crystal	system	functional	shortest F-Rh distance from the solute [Å]	Bader charge of the fluorine solute [e]	Voronoi cell volume of the F solute [Å^3]
fluorine at the Σ5 (310)[001] symmetric tilt grain boundary in fcc rhodium	preferred segregation site, areal solute density 1/0.91 nm⁻²	r²SCAN	2.09	-0.69	12.9